First-principles data

gaseous PH2(NHMe) / PBE0-D3(BJ) / shortest P-H distance (centre to ligand): 1.422 Å / longest P-H distance (centre to ligand): 1.434 Å / P-N distance (centre to ligand): 1.695 Å / intrinsic atomic orbital charge on the central P: 0.35 e / Bader charge on the central P: 1.75 e